Q: What does HSE06 give for a neutral Zr monovacancy (VZr) in ZrCu$_2$Zn (Fm$\bar{3}$m, No. 225) (supercell of 32 atoms)?
A: The DOS within ~0.4 eV of E$_F$ is 0.393 states/eV per atom.

Task: estimate the r2SCAN+SOC result for the (100) surface of Au2Ag3Zn6 (C2/m) (6.2 Å film) (remark: doubtful).
Answer: DOS within ~0.2 eV of E$_F$ 0.255 states/eV per atom

Q: What does mTASK give for an atomically thin sheet of ZrSn$_2$S$_6$ (P$\bar{3}$1m, No. 162) (3-layer stack)?
A: The conduction-band effective mass is 0.43 m0.

Q: What does EV93 give for the (110) surface of MgSc3Zn (Cmcm) (9.1 Å film)?
A: The DOS within ~0.2 eV of E$_F$ is 1.220 states/eV per atom.

Task: estimate the SevenNet-l3i5 (machine-learned potential) result for a Mg-on-Mn substitution (MgMn) in Heusler Co$_2$MnGa (Fm$\bar{3}$m, No. 225) (site fraction 1/8).
Answer: substitutional energy 0.71 eV

Q: What does PET-OMat-S (machine-learned potential) give for the RhNi$_4$Cu$_4$ (1 1 0) surface (I4/mmm, No. 139) (film 10.7 angstroms in thickness)?
A: The surface energy per unit area is 1.87 J/m2.

Q: What does r²SCAN give for a neutral Ga antisite on the Cu site (GaCu) (next to 3 Ca, 3 Cu and 4 Ga) in Ca$_3$Cu$_8$Ga$_3$ (P$\bar{1}$, No. 2) (supercell of 28 atoms)?
A: The DOS within ~0.4 eV of E$_F$ is 0.388 states/eV per atom.

Q: What does r2SCAN+D3(BJ) give for an atomically thin sheet of Mg$_3$Sn$_5$O$_8$ (Cmm2, No. 35) (2-layer stack)?
A: The calculated min. direct gap is 1.490 eV.

Task: estimate the HSE06 result for a Mn-on-Fe substitution (MnFe) in ScFe$_4$Ga (F$\bar{4}$3m, No. 216) (site fraction 1/16) (remark: doubtful: it includes the strain energy of another functional's geometry).
Answer: substitutional energy 0.63 eV

Task: estimate the SOGGA result for a Ga-on-Al substitution (GaAl) (13-fold site) in Ti$_6$Ir$_7$Al$_{16}$ (Fm$\bar{3}$m, No. 225) (site fraction 1/16) (remark: doubtful).
Answer: DOS within ~0.4 eV of E$_F$ 0.536 states/eV per atom

Q: What does HSE12 give for the Ba$_4$SbI$_5$ (0 1 0) surface (C2/m, No. 12) (film 10.1 angstroms in thickness)?
A: The IP is 4.13 eV.

Task: estimate the N12-SX result for an atomically thin sheet of hafnium pentatelluride (HfTe$_5$) (Cm, No. 8) (2-layer stack).
Answer: electron affinity χ 4.01 eV

Q: What does r²SCAN give for a neutral Sc monovacancy (VSc) (site 1 of 3) in Sc$_5$Te$_8$ (C2/m, No. 12) (scandium-rich, 26 atoms/cell)?
A: The ΔE$_f$ is 5.24 eV.

Task: estimate the HSE06 result for the Ta$_2$WTiC$_4$ (1 0 0) surface (I$\bar{4}$m2, No. 119) (film 8.8 angstroms in thickness).
Answer: work function φ 3.65 eV

Q: What does PBEsol give for the Nb$_2$CuCS$_2$ (11$\bar{2}$0) surface (P3m1, No. 156) (film 6.6 angstroms in thickness)?
A: The DOS within ~0.2 eV of E$_F$ is 0.335 states/eV per atom.

Q: What does PBEsol give for the TaNb$_3$Ru$_4$ (1 1 0) surface (P4/mmm, No. 123) (film 8.6 angstroms in thickness)?
A: The DOS within ~0.2 eV of E$_F$ is 1.000 states/eV per atom.

Q: What does TASK give for an atomically thin sheet of TaSnSe$_4$ (C2/m, No. 12) (3-layer stack) (remark: doubtful)?
A: The work function φ is 5.17 eV.

Q: What does PBEsol give for HfMoN$_2$ (Pnma, No. 62)?
A: The DOS within ~0.4 eV of E$_F$ is 0.266 states/eV per atom, the G$_{VRH}$ is 174.6 GPa, the E$_{VRH}$ is 441.8 GPa, the Poisson's ratio (Hill) is 0.265, the longitudinal wave speed c$_L$ in a polycrystal is 6.803 km s⁻¹ and the speed of sound (shear waves, polycrystal) is 3.847 km s⁻¹.

Q: What does r²SCAN give for the AgCuAl$_2$S$_4$ (1 0 0) surface (I$\bar{4}$2m, No. 121) (film 8.0 angstroms in thickness)?
A: The average distance from each atom to its closest neighbor is 2.227 Å, the film thickness measured between the outermost atomic centers is 8.320 Å and the shortest interatomic distance is 2.076 Å.

Q: What does r2SCAN+D3(BJ)-ATM+SOC give for Mg$_3$La$_4$Y (P4/mmm, No. 123)?
A: The DOS within ~0.4 eV of E$_F$ is 1.149 states/eV per atom.

Task: estimate the r2SCAN+D3(BJ)-ATM result for Ag$_5$Al$_2$ (I4/mmm, No. 139).
Answer: DOS within ~0.2 eV of E$_F$ 0.242 states/eV per atom

Task: estimate the r²SCAN result for Sr$_3$Ca$_3$SnSi$_2$ (P$\bar{6}$2c, No. 190).
Answer: volume 32.0 Å³/atom

Q: What does HSE06+D3(BJ) give for a neutral Se monovacancy (VSe) (site 5 of 5) in Hf$_3$Sn$_2$Se$_5$Te$_5$ (P1, No. 1) (supercell of 30 atoms)?
A: The DOS within ~0.4 eV of E$_F$ is 0.237 states/eV per atom.

Q: What does r2SCAN+SOC give for a Pb-on-In substitution (PbIn) (6-fold site) in Ni$_2$Ag$_2$In$_5$Bi (P3m1, No. 156) (site fraction 1/15)?
A: The DOS within ~0.4 eV of E$_F$ is 0.409 states/eV per atom.

Task: estimate the HSE06 result for Ga$_7$N$_3$As$_4$ (R3, No. 146).
Answer: a-axis length 9.605 Å, lattice constant c 8.937 Å, mass per unit volume 5.789 g/cm3, average distance from each atom to its closest neighbor 2.138 Å and average bond length from As to its 4 closest atoms 2.420 Å

Q: What does r2SCAN+rVV10 give for a Pb-on-Sn substitution (PbSn) (site 1 of 7) in Sn$_7$Ge$_6$Si$_3$ (Pm, No. 6) (site fraction 1/14)?
A: The substitutional energy is 0.55 eV.

Task: estimate the rev-vdW-DF2 result for Sn$_2$PtS$_2$Se$_4$ (Cm, No. 8).
Answer: orientationally averaged effective hole mass (harmonic average) 0.442 m0

Task: estimate the r²SCAN result for a neutral Cd vacancy (site 3 of 4) in MgCd4S3Se2 (P1) (30-atom cell).
Answer: net spin magnetization integrated over the cell 2 μB and largest on-site spin moment 0.420 μB

Task: estimate the HSE06 result for the V$_3$CoNi$_2$ (1 0 1) surface (P4/mmm, No. 123) (film 9.8 angstroms in thickness).
Answer: work function φ 4.32 eV

Task: estimate the HSE06 result for the (100) surface of Cs2PtH4 (P42/mnm) (6.1 Å film).
Answer: calculated band gap E$_g$ 3.99 eV

Q: What does GAM give for the VHf$_2$NbC$_4$ (0 1 0) surface (C2/m, No. 12) (film 4.7 angstroms in thickness)?
A: The work function φ is 3.77 eV.

Task: estimate the HSE06 result for Cd3In2O6 (R3m).
Answer: calculated max. energy gap near E$_F$ 1.411 eV and calculated energy separation between the highest filled and lowest empty states 1.411 eV